Simulation summary

Task: estimate the MS1 result for a Sn(Ge) center in Cu7Ge in Fm-3m (1/4 substitution) (remark: doubtful: it includes the strain energy of another functional's geometry).
Answer: ΔE_sub 0.39 eV

Q: What does DFT (PBEsol) give for a two-dimensional structure of TaGaOCl4 in C2 (1 layer thick)?
A: The ionization potential (IP) is 7.05 eV.

Q: What does SevenNet-0+D3(BJ) (machine-learned potential) give for a sheet of SiBiTe3 in P-31m (2 layers)?
A: The energy of cleavage is 0.32 J/m2.

Task: estimate the DFT (PBEsol) result for a neutral Zr(Zn) center (site 1 of 2) in HfZr12Zn3 in P4/mmm (32-atom supercell, referenced to the pure elements).
Answer: E_f 1.52 eV